crystal  symmetry  system  functional  result
Cu3SiY2  Fmmm  -  r²SCAN  unscreened plasma energy of free electrons 3.66 eV; least unscreened plasma energy over polarisations 3.11 eV; lowest plasmon 13.57 eV; plasmonic quality −ε1/ε2 at 633 nm 0.88; sunlight absorbed by an opaque piece 35 %; daylight through a 10 nm film 42 %
Ir2Si3Zr3  Cmcm  -  r²SCAN  volume 16.6 Å³ per atom
Ag2CdS2Se2Si  Fmm2  -  r²SCAN  hole mass (along a) 0.41 m_e; hole mass (along b) 1.3 m_e; hole mass (along c) 12 m_e
Mo2S4Se2W  P-6m2  -  r2SCAN+rVV10  hole mass (in the ab plane) 0.57 m_e; hole mass (along c) 14 m_e
Au2BiSn  Pm  -  r²SCAN  mean Bader basin volume (Au) 23.7 Å³; mean Bader basin volume (Sn) 22.0 Å³; mean Bader basin volume (Bi) 24.1 Å³
Tm2MgGe2  P4/mbm  -  r²SCAN  permittivity at 633 nm (ε1) 12; permittivity at 633 nm (ε2) 19
Mn3S4  P-1  -  r²SCAN  electron mass (at 19° from [101]) 0.25 m_e; electron mass (at 6° from [1−10]) 1.2 m_e; electron mass (at 30° from [11−1]) 4.0 m_e
Zr3Cu  Cmcm  -  r²SCAN  absorption of a small sphere in water (400 to 700 nm) 14 μm²/μm³; absorption of a small sphere in water (700 to 1350 nm) 3.9 μm²/μm³
barium fluoride (BaF2)  P-62m  -  r2SCAN shifted to the HSE06 gap  onset of direct absorption at 1 per μm 8.58 eV; theoretical onset above band gap 0.17 eV; onset of direct absorption at 10 per μm 9.84 eV; direct absorption at 589 nm 0.00 per μm; efficiency of an ideal solar cell 0.5 μm thick by direct absorption 0.0 %
B2CuO6Yb2  C2/m  -  r²SCAN  volume 10.7 Å³ per atom
SSe2  C2  -  r2SCAN + SOC  r2SCAN gap with the coupling 1.45 eV
In2Pd8Sb  C2/m  121Sb Mössbauer spectrum  r²SCAN  isomer shift against InSb (Sb) 1.54 mm/s; quadrupole coupling (Sb) 3.74 mm/s; field gradient Vzz (Sb) -8.54 ×10²¹ V/m²; field gradient's asymmetry (Sb) 0.11